DFT results

crystal; system; theory; volume per cation site [Å³]
orthorhombic HfO₂ (Pbcn, nonpolar) with cation substitution levels of 3.12% Al and 3.12% Y and a compensating O-site vacancy fraction of 1.56%; fully relaxed, single Hf₃₀AlYO₆₃ SQS; r2SCAN+rVV10; 36.10
rock salt AlN with Ca on 2.08% of the cation sites and O on 2.08% of the anion sites; stress-free, one quasi-random Al47CaN47O cell; r2SCAN+rVV10; 16.65